{"formula": "Cu (100), bare", "case": "reaction MoCl5 → MoCl4* + Cl* at a full inhibitor layer of butanethiol (bound by BuSH → C4H9S* + ½ H2; 5.9 per nm²), less one molecule per cell,, supercell area of 1.01 nm²", "xc": "rev-vdW-DF2//r²SCAN+rVV10", "remark": "not checked against measurements; an inhibitor lifts off the surface, over an unknown barrier; includes a rearrangement of the surface; the inhibitors move aside, over an unknown barrier; the reference layer relaxed to a lower form; the top may be a constrained point on the way into the layer", "ETS relative to the separated reactants [eV]": 0.28, "increase in TS energy caused by the inhibitor, relative to the uninhibited surface, each at its best site [eV]": 3.23}
{"formula": "bare TiN(100)", "case": "(ethylcyclopentadienyl)(pyrrolyl)ruthenium adsorbed on a full inhibitor layer of acetic acid (bound by AcOH → C2H3O2* + ½ H2; 5.6 per nm²), 1.78 nm² cell, gas at 10 Pa", "xc": "transition-state theory on optB88-vdW//r²SCAN+rVV10", "remark": "not checked against measurements; its electronic state is in doubt; with estimated vibrations", "log10 of the equilibrium fractional coverage of the molecular (non-dissociated) precursor state at 250 °C, ignoring its reactions": -7.9}
{"formula": "amorphous SiO₂ surface with an OH density of 4.1 nm⁻²", "case": "bis(ethylcyclopentadienyl)ruthenium adsorbed on a full inhibitor layer of benzoic acid (bound by PhCOOH + OH* → C7H5O2* + H2O; 3.4 per nm²), 1.45 nm² supercell, gas pressure 10 Pa", "xc": "transition-state theory on HSE06-D3(BJ)//r²SCAN+rVV10", "remark": "not checked against measurements; one patch of a glass that a learned potential made; the slab has a lower form; with estimated vibrations", "log10 of the equilibrium fractional coverage of the molecular (non-dissociated) precursor state at 250 °C, ignoring its reactions": -7.1}
{"formula": "W (110), bare", "case": "reaction C4H10N* + H2 → BuNH2 + H* at a full inhibitor layer of butylamine (bound by BuNH2 → C4H10N* + ½ H2; 6.1 per nm²), 1.48 nm² supercell, gas pressure 10 Pa", "xc": "transition-state theory on r²SCAN+rVV10", "remark": "this method missed its lab check on layers' densities and losses; a higher saddle may lie on the way; the loss may only thin the layer", "base-10 logarithm of the per-site net rate in s⁻¹ at 150 °C, assuming no competing reactions": -9.8, "base-10 logarithm of the per-site net rate in s⁻¹ at 250 °C, assuming no competing reactions": -5.5, "base-10 logarithm of the per-site net rate in s⁻¹ at 350 °C, assuming no competing reactions": -2.5, "base-10 logarithm of the per-site net rate in s⁻¹ at 450 °C, assuming no competing reactions": -0.5}
{"formula": "bare amorphous Al₂O₃ substrate", "case": "reaction HfCl4 → HfCl3* + Cl* at a full inhibitor layer of aniline (bound by aniline → C6H6N* + H*; 2.7 per nm²), less one molecule per cell,, 1.11 nm² supercell, gas pressure 10 Pa", "xc": "transition-state theory on rev-vdW-DF2//r²SCAN+rVV10", "remark": "not checked against measurements; one patch of a glass that a learned potential made; the product can fall back, so it assumes a further step that takes 1 s; with estimated vibrations", "base-10 logarithm of the per-site net rate in s⁻¹ at 150 °C, assuming no competing reactions": -1.3, "base-10 logarithm of the per-site net rate in s⁻¹ at 250 °C, assuming no competing reactions": -1.1, "base-10 logarithm of the per-site net rate in s⁻¹ at 350 °C, assuming no competing reactions": -2.7}
{"formula": "amorphous HfO₂ surface with an OH density of 6.7 nm⁻²", "case": "(dimethylamino)dimethyl(octyl)silane adsorbed, supercell area of 2.39 nm²", "xc": "r²SCAN+rVV10", "remark": "includes a rearrangement of the surface; one patch of a glass that a learned potential made", "minimum interatomic distance between N of the adsorbed molecule and H of the substrate surface [Å]": 1.68, "net QTAIM (Bader) charge of the adsorbed species [e]": 0.05}
{"formula": "amorphous Ta2O5 with 4.7 OH per nm², carrying the product of O-H* + MoO2Br2 → O-MoO2Br* + HBr", "case": "reaction MoO2Br* + H2 → MoHOBr(OH)*, 1.27 nm² cell", "xc": "rev-vdW-DF2//r²SCAN+rVV10", "remark": "not checked against measurements; one patch of a glass that a learned potential made; the precursor's own reaction is doubtful; the reference surface relaxed to a lower form; the slab has a lower form", "Ea from the adsorbed state [eV]": 1.62, "ETS relative to the separated reactants [eV]": 1.52, "final-state energy with products adsorbed, relative to reactants at infinite separation [eV]": 0.60}
{"formula": "Ru (0001), bare", "case": "reaction [C4H7O2]* + Ru(tmm)(CO)3 → [C4H7O2]Ru(tmm)(CO)2* + CO (Ru(tmm)(CO)3 = tricarbonyl(trimethylenemethane)ruthenium) at a full inhibitor layer of butanoic acid (bound by nPrCOOH → C4H7O2* + ½ H2; 6.3 per nm²), less one molecule per cell,, 1.57 nm² supercell, gas pressure 10 Pa", "xc": "transition-state theory on rev-vdW-DF2//r²SCAN+rVV10", "remark": "not checked against measurements; from a constrained structure, not a true saddle; with estimated vibrations", "base-10 logarithm of the unimolecular rate constant from the adsorbed state in s⁻¹ at 250 °C": -38.9}
{"formula": "amorphous WO3 with 4.1 OH per nm² (a model of tungsten's native oxide)", "case": "reaction C5H13O3Si* + H2O → C5H14O3Si + OH* at a full inhibitor layer of trimethoxy(propyl)silane (bound by Si(nPr)(OMe)3 + H* → SiC5H13O2* + CH4O; 2.0 per nm²), 1.46 nm² cell, gas at 10 Pa", "xc": "transition-state theory on ωB97M-V//r²SCAN+rVV10", "remark": "r2SCAN+rVV10 missed its lab check on layers' densities and losses; a higher saddle may lie on the way; one patch of a glass that a learned potential made; with estimated vibrations", "base-10 logarithm of the unimolecular rate constant from the adsorbed state in s⁻¹ at 250 °C": -4.1}